Simulation summary

crystal  space group  case  functional  result
Ga$_{6}$Al$_{2}$P$_{3}$As$_{5}$  Pm  neutral phosphorus monovacancy (site 2 of 3), 32 atoms per supercell, pure elements as reference  r²SCAN+D3(BJ)  formation energy 3.9 eV
K$_{2}$MgH$_{4}$Cr$_{2}$O$_{10}$  P$\bar{1}$  sulfur-for-oxygen substitution (site 2 of 5), site fraction 1/20  HSE06  lattice constant a 5.815 Å; lattice constant b 6.602 Å; lattice constant c 7.744 Å; mean distance from the doped site to its nearest neighbour 2.074 Å; change in volume per atom 5.019 %
CuIn$_{5}$ (100)  I4/mcm  3.5 Å slab  PET-OMat-S (machine-learned potential)  surface energy 0.5 J/m2
RhPd5  Cmmm  -  PET-OMat-S (machine-learned potential)  formation energy 0.0 eV/atom